First-principles data

Pt3Cd3Sn2 intermetallic [Pm], -2% (001) biaxial strain
functional: DFT-PBEsol
remark: doubtful
strain energy: 4.994 meV/atom

PdNiGe2 [Pmn21], +2.25% biaxial strain in the (001) plane, other dimensions held
functional: SevenNet-l3i5 (machine-learned potential)
strain energy: 13.39 meV/atom
mean biaxial stress (tension positive): 5.936 GPa

GeSiO4 [Cmmm], +2% uniaxial strain along [010]
functional: optB88-vdW
strain energy: 4.653 meV/atom
uniaxial normal stress (compression negative): 8.133 GPa

alpha-PbO2-type stannic oxide, +1% (010) biaxial strain
functional: DFT-PBEsol
strain energy: 2.034 meV/atom
mean biaxial stress (tension positive): 2.985 GPa

Pt2CuAl [P4/mmm], +3% uniaxial strain along [110]
functional: PET-OMAD-S (machine-learned potential)
strain energy: 7.333 meV/atom
uniaxial normal stress (compression negative): 5.339 GPa

Pt4Bi7Sb (platinum bismuth antimonide) [R3], strained +5.4% in shear between [1-100] and [11-20]
functional: SevenNet-l3i5 (machine-learned potential)
strain energy: 3.235 meV/atom
shear stress component: 0.733 GPa

C40 tantalum digermanide, -1.5% [0001] uniaxial strain
functional: optB88-vdW
remark: doubtful
strain energy: 4.257 meV/atom

monoclinic CDP [P21/m], -1.5% [001] uniaxial strain
functional: AM05
strain energy: 0.281 meV/atom
uniaxial normal stress (compression negative): -0.418 GPa

SnSi7C8 [P3m1], +3% shear strain between [0001] and [1-100]
functional: DFT-PBE
strain energy: 4.252 meV/atom
shear stress component: 4.057 GPa

Zn5SeTe4 [Imm2], +0.75% biaxial strain in the (001) plane
functional: Stillinger-Weber (force field)
strain energy: 0.798 meV/atom
mean biaxial stress (tension positive): 0.626 GPa

Mg2ZnO3 (magnesium zinc oxide) [P-3m1], ε_biax = +2.4% in the (0001) plane, all other strains zero
functional: rigid-ion Morse (force field)
strain energy: 13.30 meV/atom
mean biaxial stress (tension positive): 8.949 GPa

Ga2PSb [R3m], -3% (0001) biaxial strain
functional: PET-MAD-S 1.6 (machine-learned potential)
strain energy: 18.62 meV/atom
mean biaxial stress (tension positive): -4.283 GPa

beta-disodium disulfide [P63/mmc], +3% (11-20) biaxial strain
functional: PET-MAD-S 1.6 (machine-learned potential)
strain energy: 6.700 meV/atom
mean biaxial stress (tension positive): 1.536 GPa

InGaAl2P4 (indium gallium aluminum phosphide) [Pm], strained +6.75% in shear between [001] and [100]
functional: DFT-PBE
strain energy: 11.12 meV/atom
shear stress component: 2.372 GPa

Co6ZnGeC2 [P4/mmm], +1.6% (001) biaxial strain
functional: DFT (LDA)
strain energy: 8.181 meV/atom
mean biaxial stress (tension positive): 8.217 GPa

InScO3 (indium scandium oxide) [P3m1], -1.2% (11-20) biaxial strain
functional: DFT-PBEsol
strain energy: 2.262 meV/atom
mean biaxial stress (tension positive): -2.444 GPa

BiSbS3, two-dimensional (2D) nanosheet, in-plane ε_xx = ε_yy = -1.6%
functional: DFT (LDA)
strain energy: 4.685 meV/atom
average in-plane stress (tensile positive): -1.731 N/m

SnSi2O6 [C222], +1.2% [010] uniaxial strain
functional: rigid-ion Morse (force field)
strain energy: 0.519 meV/atom
uniaxial normal stress (compression negative): 0.848 GPa

MgZn3O4 (magnesium zinc oxide) [Amm2], -2% [010] uniaxial strain
functional: rigid-ion Morse (force field)
strain energy: 1.555 meV/atom
uniaxial normal stress (compression negative): -1.966 GPa

GeSb2Se4, two-dimensional (2D) nanosheet, in-plane ε_xx = ε_yy = +1.5%
functional: rev-vdW-DF2
strain energy: 2.810 meV/atom
average in-plane stress (tensile positive): 1.521 N/m

skutterudite cobalt triarsenide, strained +4.5% in shear between [001] and [110]
functional: DFT (r2SCAN)
strain energy: 9.655 meV/atom
shear stress component: 3.980 GPa

WMoN2 [P-3m1], +3% biaxial strain in the (0001) plane, other dimensions held
functional: DFT-PBE
remark: doubtful
strain energy: 41.58 meV/atom

Mo2S3Se [P3m1], ε_biax = +3% in the (0001) plane, all other strains zero
functional: PET-OMAD-S+D3(BJ) (machine-learned potential)
strain energy: 25.94 meV/atom
mean biaxial stress (tension positive): 7.774 GPa

Ba2ScTaO6 [Pmm2], +1.5% uniaxial strain along [100]
functional: DFT-PBEsol
strain energy: 2.530 meV/atom
uniaxial normal stress (compression negative): 4.083 GPa

wurtzite gallium(III) arsenide [P63mc], +1.2% (0001) biaxial strain
functional: DFT (r2SCAN)
strain energy: 3.518 meV/atom
mean biaxial stress (tension positive): 2.021 GPa

ZrTiV2Co4Si4 [Pm], ε_biax = +2% in the (001) plane, all other strains zero
functional: PET-OMat-S (machine-learned potential)
strain energy: 12.41 meV/atom
mean biaxial stress (tension positive): 7.350 GPa

YCuOS [Pmm2], +0.8% (001) biaxial strain
functional: DFT (r2SCAN)
strain energy: 1.210 meV/atom
mean biaxial stress (tension positive): 1.558 GPa

MgCdZn2O4 (magnesium cadmium zinc oxide) [Amm2], ε_biax = +2.4% in the (001) plane, all other strains zero
functional: MACE-MPA-0+D3(BJ) (machine-learned potential)
strain energy: 11.09 meV/atom
mean biaxial stress (tension positive): 5.156 GPa

HfZrO4 [P-4m2], +3% biaxial strain in the (001) plane
functional: PET-OMat-S+D3(BJ) (machine-learned potential)
strain energy: 33.85 meV/atom
mean biaxial stress (tension positive): 15.38 GPa

Fe5Co2Ni3 intermetallic [P4/mmm], strained +1.12% in shear between [001] and [110]
functional: MACE-MPA-0 (machine-learned potential)
strain energy: 0.454 meV/atom
shear stress component: 1.127 GPa

Hf2Zr5N7 [R-3m], -0.75% biaxial strain in the (0001) plane
functional: SevenNet-0 (machine-learned potential)
strain energy: 1.425 meV/atom
mean biaxial stress (tension positive): -2.522 GPa

Na2TaNbO6 [R3], +0.75% uniaxial strain along [0001]
functional: SevenNet-l3i5 (machine-learned potential)
strain energy: 0.317 meV/atom
uniaxial normal stress (compression negative): 1.093 GPa